optB86b-vdW run on GaPd₂Mn [Fm-3m] finished: volume = 14.4 A^3/atom
r²SCAN run on TcRbF₆ [Fm-3m] finished: volume = 25.6 A^3/atom
r²SCAN run on Zn₄Hg₄Se₃S₅ [P1] finished: hole effective mass (harmonic mean over directions) = 0.233 m₀, maximum zone-centre vibrational frequency of the computational cell = 314.8 cm-1, enthalpy of mixing ΔH_mix from the Pna21 end members HgZnS₂ and HgZnSe₂ = 1.749 meV atom⁻¹
GGA-PBEsol run on Al₂La₂S [R-3m], keeping the La₂Al₂Se lattice finished: electrical resistivity at 300 K = 50.8 μΩ-cm
r2SCAN+D3(BJ) run on VReS3Se [P3m1], on the lattice of WReS3Se finished: net spin moment = 0.26 μ_B/atom
GGA-PBEsol run on RuSi [C2/m] finished: volume = 14.5 A^3/atom
PET-MAD-S 1.6 (machine-learned potential) run on Pb₃BaF₈ [Pm-3m] finished: volume = 18.0 A^3/atom
HSE12s run on Au₂Na₄PSb [Amm2] finished: volume = 24.0 A^3/atom